DFT results

sodium manganate(VII) (P21/c, #14), neutral Na monovacancy, 24-atom simulation cell, with respect to the elemental phases; LDA (remark: doubtful: it includes the strain energy of another functional's geometry); E_form: 5.68 eV
TiNb3 (Fm-3m, #225), Ti-site Sc, 1 in every 8 substituted; HSE06; average DOS within approximately ±0.4 eV of the Fermi level: 1.315 states/eV per atom
MnHgTe2 (R-3m, #166), (11-20) facet, 7.6-Å-thick slab; HSE06 (remark: doubtful); work function Φ: 4.66 eV
TaCuZn2 (P4mm), (110) surface, 4.0 Å film; vdW-DF-cx; E_surf: 2.23 J/m²
GaAl2PSb2 (Imm2, #44); HSE06; calculated band gap: 1.12 eV
FeNi3B2 (C2, #5), Ni-site Zn (next to 4 B, 4 Fe and 7 Ni), dopant: Zn, 5.56%; HSE12; average DOS within approximately ±0.4 eV of the Fermi level: 0.204 states/eV per atom; near-EF spin polarization: -10.40 %; total spin magnetic moment of the cell: 18.88 Bohr magnetons; largest atomic spin magnetic moment: 3.053 Bohr magnetons
NiRh2S4 (I41/amd, #141), Ni-site Bi, 1 in every 4 substituted; MACE-MPA-0 (machine-learned potential); substitutional energy: 1.53 eV
Co2PtAl3 (P4/mmm, #123), (110) facet, 7.9-Å-thick slab; HISS; total magnetic moment per atom: 0.45 μB/atom
GdAuCu4 (F-43m, #216), neutral C interstitial defect, 24-atom simulation cell, with respect to the elemental phases; PBEsol; E_form: 2.54 eV
cubic antiperovskite Ca3GeO (Pm-3m, #221), Ca-site W, 1 in every 24 substituted; LDA; total spin magnetic moment of the cell: 2.058 Bohr magnetons
Sr2AlO4 (I4/mmm, #139), (001) facet, 12.4-Å-thick slab; HSE06; work function Φ: 4.67 eV
KDP-type H6AsNO4, As-site Sn, 1 in every 4 substituted; AM05 (remark: doubtful: the cell's symmetry or starting geometry may have kept it from a lower structure); largest atomic spin magnetic moment: 0.231 Bohr magnetons